Calculated properties

| compound | space group | theory | average volume per atom [Å³/atom] |
|---|---|---|---|
| LiVAu6 | Fm-3m | r2SCAN meta-GGA | 16.7 |
| orthorhombic SrPbNdCoTi2O9 | Ima2 | r2SCAN+rVV10 | 11.5 |